First-principles data

Ta(110) surface, no adsorbates or surface termination groups, reaction TiCl3* → TiCl2* + Cl* (further dissociation; following TiCl4 → TiCl3* + Cl*; the grafted Ti is bonded to four Ta of the surface), 1.23 nm² slab cell by r²SCAN+rVV10 -> Bader charge on the reacting Ta atom in the transition state 0.02 e, Bader charge on the reacting Ti atom in the transition state 0.96 e, Bader charge on the reacting Cl atom in the transition state -0.76 e